Calculated properties

r2SCAN meta-GGA gives Ga incorporated on the In sublattice (Ga_{In}) (next to 2 As and 2 Te) in AgIn3As2Te2 (#115) (1 in every 12 substituted) an a-axis length of 4.416 angstrom, a c-axis lattice parameter of 12.65 angstrom, an average nearest-neighbor distance at the 4-coordinate dopant site of 2.586 angstrom and an atomic volume change ΔΩ/Ω0 of -1.309 %.
EV93 gives the (110) surface of MgHfZrZn (P4mm) (6.5 Å film) a N(E) within ~0.2 eV of EF of 1.085 states/eV per atom.
r2SCAN meta-GGA gives Sc3C2 (#164) an a-axis length of 3.366 angstrom and a c-axis lattice parameter of 8.484 angstrom.
HISS predicts that the (100) surface of HfNbTi2O8 (Cmmm) (9.9 Å film) (remark: doubtful: it includes the strain energy of another functional's geometry) has a surface formation energy of 0.93 J m-2.
r2SCAN meta-GGA gives CoCu3Al4 (#123) an a-axis length of 2.897 angstrom, a c-axis lattice parameter of 11.95 angstrom, a mass density of 5.920 g/cm³, an average nearest-neighbor distance of 2.516 angstrom and a smallest interatomic separation of 2.457 angstrom.
r²SCAN-L predicts that Mg2Hf2Pt3 (#160) has a N(E) within ~0.4 eV of EF of 0.373 states/eV per atom.
r²SCAN+rVV10 predicts that Zn incorporated on the Al sublattice (Zn_{Al}) in Ni2AlO4 (#141) (1 in every 4 substituted) has a N(E) within ~0.4 eV of EF of 0.383 states/eV per atom, a spin polarisation in the vicinity of the Fermi level of 96.69 %, a total spin magnetic moment of the cell of 11 Bohr magnetons and a highest spin moment of any atom of 1.302 Bohr magnetons.
r²SCAN+SOC predicts that Hf incorporated on the Y sublattice (Hf_{Y}) in YNi2Zn3 (#191) (1 in every 6 substituted) has a N(E) within ~0.4 eV of EF of 0.568 states/eV per atom.